crystal, case, method, remark, result
SiBr3I adsorbed on the Si-terminated C54 TiSi2(111) surface, -, rev-vdW-DF2, -, "shortest interfacial I–Ti bond, adsorbate I to surface Ti 3.15 Å; longest bromine-silicon bond length in the adsorbate 2.23 Å; intra-adsorbate Si–I bond length 2.54 Å"
adsorbed SiI2 on the silicon-terminated (210) surface of TiSi (indexed with b < c < a), -, rev-vdW-DF2, a bond is so stretched that an adsorbate may be little more than its pieces, "shortest interfacial I–Ti bond, adsorbate I to surface Ti 2.81 Å; shortest bond from adsorbate Si to surface Si 2.47 Å; shortest interfacial Si–Ti bond, adsorbate Si to surface Ti 2.58 Å; intra-adsorbate I–Si bond length 2.68 Å"
clean TiN(100) with adsorbed SiH2I2, "adsorbed without dissociation, 0.86/nm²", vdW-DF2, "partly dissociated, with a bond stretched by over 18%", closest bonding distance of adsorbate I to surface Ti 2.92 Å